First-principles data

When the gas-phase reaction InCl3 → InCl2 + Cl is calculated with PBE0-D3(BJ), the reactant In-Cl distance to the leaving group is 2.295 Å, the total Wiberg-Mayer bond index to the leaving ligand is 0.93, the k_rel (relaxed force constant) of the bond undergoing dissociation is 232 N/m, the net charge on the dissociating ligand in the undissociated reactant from Bader analysis is -0.54 e and the unrelaxed electronic dissociation energy is 360 kJ mol⁻¹.